Simulation summary

compound  space group  functional  remark  ΔH<sub>f</sub> [eV per atom]
tetragonal Al<sub>3</sub>CoNi<sub>2</sub>  P4/mmm  LAK  doubtful: it includes the strain energy of another functional's geometry  -0.5
trigonal C<sub>3</sub>CrSiTi  P3m1  MS-PBEl  -  0.1
tetragonal Nb<sub>8</sub>Ni  I4/mmm  MACE-MPA-0 (machine-learned potential)  -  0.0
rhombohedral Al<sub>2</sub>Au<sub>2</sub>Mg<sub>2</sub>Sr  R-3m  DFT (r2SCAN)  -  -0.5
CaNiAl3O7  Cmme  PBE+U  -  -2.7
monoclinic Hg<sub>4</sub>MgS<sub>6</sub>Zn  Cm  DFT-PBEsol  -  -0.5
tetragonal NiRu<sub>2</sub>Ti  P4/mmm  MACE-MPA-0 (machine-learned potential)  -  -0.3
fergusonite-type EuO<sub>4</sub>Ta  -  GAM  doubtful: it includes the strain energy of another functional's geometry  -2.3